First-principles data

Compound & Space group & Theory & Mixing energy relative to LiCN and NaCN in the Pnma structure [meV/atom] \\
\hline
C₄Li₃N₄Na & Pm, monoclinic & DFT (PBEsol) & 5.466 \\